When CdZnGeSe4 (space group I-4) (+1.2% uniaxial strain along [100]) is calculated with HSE06, the calculated band gap is 1.82 eV.
In the lab, MoGe2 (phase not stated) shows a band gap of 0 eV (metallic, no gap). When β-molybdenum digermanide is calculated with HISS, the calculated band gap is 0.00 eV.
We ran GGA-PBEsol on Mg5SSe4 (space group Immm) (+3.6% uniaxial strain along [010]) and found that its calculated band gap is 1.72 eV.
When GaAl5N5P (space group P3m1) (+3% biaxial strain in the (0001) plane) is calculated with WC, the calculated band gap is 0.00 eV.